Q: What does rev-vdW-DF2 give for SnHgAg2S2TeSe (P1)?
A: The excess enthalpy over a mechanical mixture of C2 Ag2HgSnS2Se2 and C2 Ag2HgSnS2Te2 is 1.781 meV atom⁻¹.